DFT results

crystal  symmetry  case  method  remark  ε(-1/-2) − E_VBM at ΔV/V = -1.5% (hydrostatic) [eV]  ε(-1/-2) − E_VBM at ΔV/V = +1.5% (hydrostatic) [eV]  defect level E(-1/-2) − Ev, (001) biaxial strain of -2% [eV]  defect level E(-1/-2) − Ev, (001) biaxial strain of +2% [eV]  defect level E(-1/-2) − Ev in the most stable orientation, uniaxially stressed along [100] to -1% strain [eV]  defect level E(-1/-2) − Ev in the most stable orientation, uniaxially stressed along [100] to +1% strain [eV]
α-Al2O3  R-3c  C on O's site next to Ca on Al's site, in its lowest form at each charge  HSE06  the pair may not be bound; the supercell may bias an open shell's anisotropy; not checked against measurements  4.775  4.643  4.854  4.355  4.753  4.670